First-principles data

Formula & Symmetry & Functional & Computed band gap E_g [eV] \\
\hline
InNi6O8 & #225 & LDA & 0.0 \\